DFT results

| compound | symmetry | system | method | remark | result |
|---|---|---|---|---|---|
| InGaZnO4 | P2/m | Sn on In's site next to a vacancy of Ga, an ordered alloy | r2SCAN | - | metastable acceptor level (0/-) above Ev 0.39 eV |
| zincblende AlAs | F-43m, cubic | aluminum antisite on the arsenic site | HSE06 | - | ZPL for capture of a valence-band hole (initial charge state -1) 1.13 eV; structural relaxation energy after a defect of charge -1 captures a hole 0.32 eV; average phonon energy for hole capture in charge state -1 37 meV; lower limit on the Huang–Rhys factor for hole capture by a center of charge -1 8.6; classical hole capture barrier from the configuration coordinate diagram (initial charge -1) 0.50 eV; luminescence peak if a centre of charge -1 captures a hole radiatively 0.80 eV |
| rocksalt MgO | - | magnesium vacancy adjacent to a substitutional lithium impurity at the magnesium site | HSE06 | the host may rearrange around Li_Mg–v_Mg(+1) | Eb for EF at the VBM (isolated defects minus complex) 1.10 eV |
| Cu₃Ni(010) surface | Cmmm, orthorhombic | outermost layer 2 Cu, subsurface NiCu and, on the other side, outermost layer NiCu, subsurface 2 Cu | r2SCAN | - | average surface energy of the two slab faces 2.01 J m⁻²; mean tensile surface stress averaged over in-plane directions 2.2 N/m |